Simulation summary

Formula; Functional; W_sep [J/m2]; Closest atomic contact across the interface [Å]; Interface dipole [eV]
Ba3Nb2O8 (0001) on top of thallium(I) oxide (0001); r2SCAN+rVV10; 0.28; 3.75; -0.65